DFT results

thermal ALD of Ru on Ru(0001) using Ru(tmm)(CO)3 and H2, doses: 10 Pa for 2 s then 100 Pa for 10 s, with 5 s purges, tmm: trimethylenemethane by a mean-field microkinetic model on optB88-vdW//rev-vdW-DF2 (worse than guessing on published processes) (remark: this model missed its lab check; the model has no sink for the precursor's carbon, so any that stays limits growth; self-limited growth, with solid C favoured) => net growth per cycle of ruthenium at a deposition temperature of 100 °C 0.16 atoms/nm², net growth per cycle of ruthenium at a deposition temperature of 200 °C 0.64 atoms/nm², net growth per cycle of ruthenium at a deposition temperature of 300 °C 3.3 atoms/nm²